DFT results

Crystal, Case, Functional, Remark, Result
gas-phase reaction Ga(NEt2) → GaH + EtN=CHMe, -, ωB97M(2)//PBE0-D3(BJ), not checked against measurements, reaction enthalpy at 298 K 158.3 kJ mol⁻¹
bare Rh(111), "reaction CoCp(CO)2 → Co(C5H5)(CO)* + CO* (dissociative adsorption), 0.99 nm² cell", transition-state theory on rev-vdW-DF2//r2SCAN+rVV10, r2SCAN+rVV10 missed its lab check on barriers; its electronic state is in doubt; r2SCAN+rVV10's magnetism here may be an artefact, log10 of the rate coefficient in s⁻¹ for crossing the barrier out of the adsorbed state at 100 °C 11.9
bare Cu(111) surface, "reaction tBuCOOH → C5H9O2* + H* (by C-H scission; tBuCOOH = pivalic acid), supercell area of 0.88 nm²", r2SCAN+rVV10, this method missed its lab check on barriers, "ETS − EIS, with the adsorbed state as initial state (IS) 1.59 eV; ETS − E(separated reactants) 0.76 eV"
fluorine-passivated β-Ga2O3(010) with 11.6 fluorine atoms per nm², "reaction Ga* + 3 F* + HCOOH(g) → Ga vacancy + GaF2(HCOO)(g) + HF(g) at a top Ga atom (originally bonded to 3 F and 2 O), cell area 1.37 nm²", rev-vdW-DF2//r2SCAN+rVV10, "r2SCAN+rVV10 missed its lab check on which materials etch; the surface is metastable, as it has a lower form", total reaction energy per atom removed 3.60 eV